- InGa2BAs4 (R3m), (11-20) facet, 7.8 Å film: HSE03 (remark: doubtful: it includes the strain energy of another functional's geometry) surface energy 0.36 J m⁻²
- Hf2TiNi2 (Immm), (001) surface, 12.6 Å film: DFT-PBEsol surface energy 2.35 J m⁻²
- MgYAl4 (P-3m1), (10-10) facet, 4.8 Å film: DFT-r2SCAN surface energy 1.04 J m⁻²
- Cd2P3I (C2/c), (010) facet, 4.6 Å film: BEEF-vdW (remark: doubtful: it includes the strain energy of another functional's geometry) surface energy 0.68 J m⁻²
- Cs2CaCl2I2 (I4/mmm), (100) facet, 13.5 Å film: DFT-PBEsol surface energy 0.19 J m⁻²
- CaLa2ZrO6 (P21/c), (010) facet, 12.0 Å film: DFT (LDA) (remark: doubtful: it includes the strain energy of another functional's geometry) surface energy 1.21 J m⁻²
- WMoC (P-3m1), (10-10) facet, 10.5 Å film: r2SCAN+SOC surface energy 3.15 J m⁻²
- AlB2-type MgB2 (P6/mmm), (10-11) facet, 6.3 Å film: DFT-r2SCAN surface energy 2.04 J m⁻²
- Sc2Mn2Ga2C (C2/m), (010) facet, 4.9 Å film: DFT-PBEsol surface energy 2.13 J m⁻²
- MnPdNiGa (I-4m2), (100) facet, 3.8 Å film: r2SCAN+SOC surface energy 1.52 J m⁻²
- HfZrAsP (P-3m1), (11-20) facet, 3.7 Å film: DFT-r2SCAN surface energy 1.32 J m⁻²
- Co8Si (I4/mmm), (110) facet, 20.8 Å film: DFT-PBEsol surface energy 3.14 J m⁻²
- W2Mo9 (C2/m), (100) surface, 9.6 Å film: DFT-PBEsol surface energy 3.45 J m⁻²
- BaSrW2O8 (I-4m2), (100) facet, 11.8 Å film: vdW-DF3-opt1 (remark: doubtful: it includes the strain energy of another functional's geometry) surface energy 0.39 J m⁻²
- CsHgBiF6 (P312), (11-20) facet, 6.2 Å film: DFT (LDA) (remark: doubtful: it includes the strain energy of another functional's geometry) surface energy 0.40 J m⁻²
- CsK2CdF5 (Immm), (100) facet, 8.7 Å film: r2SCAN+SOC (remark: doubtful: it includes the strain energy of another functional's geometry) surface energy 0.33 J m⁻²
- Mg3Rh2NiIn3 (P-62m), (10-10) facet, 13.1 Å film: SevenNet-l3i5 (machine-learned potential) surface energy 0.80 J m⁻²
- wolframite-type MgMoO4, (010) facet, 17.1 Å film: DFT-HSE06 surface energy 0.42 J m⁻²
- SrMgPd2Ga (I-4m2), (100) facet, 8.4 Å film: DFT-HSE06 (remark: doubtful: it includes the strain energy of another functional's geometry) surface energy 0.90 J m⁻²
- Hf4O (Fdd2), (010) facet, 13.9 Å film: DFT-PBEsol surface energy 2.61 J m⁻²
- weissbergite (TlSbS2), (100) facet, 8.6 Å film: DFT (LDA) (remark: doubtful: it includes the strain energy of another functional's geometry) surface energy 0.26 J m⁻²
- HfTa2N (P4/nmm), (100) surface, 9.8 Å film: DFT-PBEsol surface energy 2.71 J m⁻²
- Ti3Fe2Ga (P4/mmm), (110) facet, 6.2 Å film: DFT-r2SCAN surface energy 2.22 J m⁻²
- CrBr2 (P42/mnm), (001) surface, 5.6 Å film: SevenNet-0 (machine-learned potential) surface energy 0.39 J m⁻²
- Mg3La2Pd2 (C2/m), (100) facet, 14.4 Å film: DFT-PBEsol surface energy 1.10 J m⁻²
- MgAgCl3 (P21/m), (010) facet, 13.0 Å film: HISS (remark: doubtful: it includes the strain energy of another functional's geometry) surface energy 0.23 J m⁻²
- RhNi4Al5 (P4/mmm), (101) facet, 8.5 Å film: PET-OMAD-S (machine-learned potential) surface energy 2.37 J m⁻²
- SrO2 (Cmcm), (100) facet, 10.3 Å film: DFT-HSE06 surface energy 0.39 J m⁻²
- TiVMoCo (F-43m), (110) surface, 10.5 Å film: DFT-r2SCAN surface energy 2.77 J m⁻²
- Hf6InN (R-3), (11-20) facet, 12.6 Å film: DFT-HSE06 (remark: doubtful: it includes the strain energy of another functional's geometry) surface energy 2.09 J m⁻²
- Y3AuZn2 (P-3m1), (11-20) facet, 7.5 Å film: DFT-r2SCAN surface energy 1.14 J m⁻²
- Ca2Pd2Ge (C2/c), (100) surface, 9.4 Å film: rev-vdW-DF2 (remark: doubtful: it includes the strain energy of another functional's geometry) surface energy 1.00 J m⁻²